Calculated properties

Crystal  Symmetry  System  Functional  Result
CrRh2  Cmcm  -  HSE12s  DOS near E$_F$ (about ±0.2 eV) 0.737 states/eV per atom
MnPd4Al5  P4/mmm  (110) surface, 8.5 Å film  r2SCAN meta-GGA  DOS near E$_F$ (about ±0.2 eV) 0.397 states/eV per atom; maximum spin magnetic moment on a single atom 3.864 Bohr magnetons